Formula & System & Theory & Remark & Result \\
\hline
diamond cubic Si & chlorine on a lattice site (Cl$_{Si}$), charge +2, spin 1/2, about C2v symmetry, nucleus: Si with 4 Si at 2.35 to 2.37 Å, 3.54 Å from the atom with the most spin, mean of 4 alike & HSE06 & - & N↑ − N↓ in the atom's Voronoi cell 0.011 electrons; integrated s spin density inside the atomic PAW sphere 0.002 electrons; p-projected spin magnetization within the atom's PAW sphere 0.001 electrons; d-orbital spin population in the atom's PAW sphere 0.001 electrons \\
glassy InGaZnO$_{4}$ & O atom (bonded to 1 In, 1 Ga and 1 Zn; 2.54 Å from the defect) at an O vacancy (charge 0; the missing O was bonded to 1 Ga and 2 Zn; nearest metals Zn at 1.6 Å, Ga at 1.7 Å, Zn at 1.8 Å, Zn at 2.7 Å and Zn at 3.3 Å) & r²SCAN & such values missed their lab check; a learned potential made the glass & ¹⁷O quadrupole coupling constant (C_Q) 4.33 MHz; EFG tensor asymmetry 0.66 \\